Task: estimate the r2SCAN result for Sr2Y2Cu2O7 (#46).
Answer: volume 13.5 Å³ per atom

Q: What does r2SCAN give for LaMgPt4 (#216)?
A: The volume is 18.7 Å³ per atom.